First-principles data

Crystal, Space group, Case, Method, Result, expt.
Cs2AgInCl6 double perovskite, "Fm-3m, no. 225", -, PBEsol, birefringence n∥ − n⊥ relative to the optic axis 0.000, -
WMoS3Se, "Cm, no. 8", "ultrathin sheet, number of layers: 3", HSE06@PBE, calculated minimum direct band gap 1.282 eV, -
La3YAs4, "I4/mmm, no. 139", "yttrium-site hafnium (HfY), 1 in every 4 substituted", LDA, electronic DOS in a window of about ±0.4 eV centered on the Fermi energy 0.161 states/eV per atom, -
diamond cubic Si, Fd-3m, -, PBE, "polycrystalline longitudinal sound velocity 8.728 km s⁻¹; speed of sound (shear waves, polycrystal) 5.274 km s⁻¹; elastic Debye temperature θD 635.4 K", "longitudinal speed of sound = 8.98 km/s (cubic, 0 K), transverse speed of sound = 5.35 km/s (298 K, isotropic average from elastic moduli), Debye temperature = 645 K (single crystal, 280 K)"